Within r2SCAN meta-GGA, cubic BN (F-43m) with S at 1.56% of the N positions and a dopant density of 1.3 × 10²¹ /cm³ (periodic array of neutral dopants, at the undoped r2SCAN lattice, site symmetry -43m) (remark: not checked against measurements) is found to have a mean nearest-neighbor distance of S of 1.779 Å, a displacement of S from the lattice site of 0.00 Å and a mean nearest-neighbor distance of the replaced atom in the undoped host of 1.563 Å.
Within transition-state theory on HSE06-D3(BJ)//r²SCAN+rVV10, the ligand transfer O* + PF5 → O-PF4* + F*, which hands F to a top Si atom (originally bonded to 4 O) on amorphous SiO2 bearing 1.4 free OH groups per nm² (1.45 nm² cell) (remark: not checked against measurements; one patch of a glass that a learned potential made; the site is in a strained three-membered ring; the surface is metastable, as it has a lower form) is found to have a log10 of the rate of crossing the barrier in s⁻¹ (from the gas at 1 Torr, per free site, 150 °C) of 0.5, a log10 of the rate of crossing the barrier in s⁻¹ (from the gas at 1 Torr, per free site, 250 °C) of 0.4, a log10 of the rate of crossing the barrier in s⁻¹ (from the gas at 1 Torr, per free site, 350 °C) of 0.4, a log10 of the rate constant of crossing the barrier in s⁻¹ (from the adsorbed state, 150 °C) of 7.0, a log10 of the rate constant of crossing the barrier in s⁻¹ (from the adsorbed state, 250 °C) of 7.9 and a log10 of the rate constant of crossing the barrier in s⁻¹ (from the adsorbed state, 350 °C) of 8.6.